At the DFT-PBEsol level, MnFe3PtNi3 (space group Cm, No. 8) (+2.4% shear deformation between [010] and [001]) (remark: not the ground state) shows a computed Eg of 0.00 eV.
At the HSE12 level, VZnCd2In3 (space group C2/m, No. 12) shows a computed Eg of 0.00 eV.
At the DFT-HSE06 level, LiLuO2 (space group I41/amd, No. 141) (+1.5% biaxial (110) strain at constant perpendicular cell length) shows a computed Eg of 5.58 eV.
At the DFT (LDA) level, Ca3FeRuO8 (space group R3m, No. 160) shows a computed Eg of 0.00 eV.
At the sX-LDA level, H6SeSBr2 (space group R3m, No. 160) shows a computed Eg of 4.93 eV.
According to r²SCAN0, SrSiO3 (space group Pm-3m) (-1.5% biaxial strain in the (001) plane, other dimensions held) has a computed Eg of 6.79 eV.
According to DFT-HSE06, C10H14N4NiO10 (space group P-1, No. 2) has a computed Eg of 4.11 eV.
At the DFT-HSE06 level, MgZr2Pt4Zn (space group R3m, No. 160) (ordered R3m structure with 50% unlike-atom pairs) shows a computed Eg of 0.00 eV.
According to revTPSS, Nb5Mn4Ru (space group P4/mmm, No. 123) has a computed Eg of 0.00 eV.
At the DFT-HSE06 level, TaPt3 (space group Pmmn, No. 59) shows a computed Eg of 0.00 eV.
According to DFT-PBEsol, KNCO (space group R3m, No. 160) has a computed Eg of 4.43 eV.
In the lab, V2O5 (Pmmn) shows a band gap of 2.2 eV (indirect). According to DFT-HSE06, B-V2O5 (space group C2/c) has a computed Eg of 2.54 eV.
At the DFT-r2SCAN level, Cr2PdCu (space group P4/mmm, No. 123) shows a computed Eg of 0.00 eV.
According to DFT-r2SCAN, ZrHfSnTe6 (space group P3m1, No. 156) has a computed Eg of 0.00 eV.
According to HSEsol, HfTi2Zn3 (space group P4/mmm, No. 123) has a computed Eg of 0.00 eV.
According to GW (G0W0@PBE), W4SeTe7 (space group Pm, No. 6) has a computed Eg of 1.17 eV.